At the r2SCAN level, antiperovskite Sr3PbO in Pm-3m (-2% biaxial strain in the (110) plane) (remark: without LO-TO splitting) shows a top zone-centre optical mode of 277 cm^-1.
According to HSE12, tetragonal HfTaSi2 in P4/mmm has a calculated band-gap energy of 0.00 eV.
According to SCAN, anti-CdI2-type dititanium oxide in P-3m1 has an electronic DOS in a window of about ±0.4 eV centered on the Fermi energy of 0.360 states/eV per atom.
At the HSE06 level, hexagonal dihafnium sulfide in P6_3/mmc (+1.2% [11-20] uniaxial strain) shows a strain-induced change in total energy of 1.627 meV/atom and a σ (uniaxial, tension positive) of 2.191 GPa.